1. Ag substituting for Al at the Σ5 (310)[001] symmetric tilt grain boundary in L12 Al3Sc, 0.95 solute atoms per nm²: r2SCAN meta-GGA (remark: not checked against measurements) segregation energy relative to the equivalent site in bulk Al3Sc (negative if bound), most stable site -0.55 eV